Computed values

formula, case, functional, remark, result
elementary reaction Ru(acac)3(ads) + O(ads) → Ru(CH3C(O)CHC(CH2)O)(acac)2(ads) + OH(ads) on the Ru(10-11) surface, acac: acetylacetonate, harmonic transition-state theory on r2SCAN+rVV10//rev-vdW-DF2, "the same calculation in rev-vdW-DF2 missed its lab check on barriers; close to its periodic image, so may depend on the cell's size; the barrier may be too low, as DFT didn't follow the whole path", "log10 of the forward rate constant in s⁻¹ (200 °C, per site at unit coverages) 2.3; log10 of the forward rate constant in s⁻¹ (300 °C, per site at unit coverages) 4.2; log10 of the forward rate constant in s⁻¹ (400 °C, per site at unit coverages) 5.5; log10 of the backward rate constant in s⁻¹ (300 °C, per site at unit coverages) 3.2"
the reaction CHNH2* → CNH2* + H* on Mo(111), -, harmonic transition-state theory on r2SCAN+rVV10//rev-vdW-DF2, the same calculation in rev-vdW-DF2 missed its lab check on barriers, "log10 of the forward rate constant in s⁻¹ (200 °C) 12.1; log10 of the forward rate constant in s⁻¹ (300 °C) 12.3; log10 of the forward rate constant in s⁻¹ (400 °C) 12.4; log10 of the backward rate constant in s⁻¹ (300 °C, per site at unit coverages) 5.0"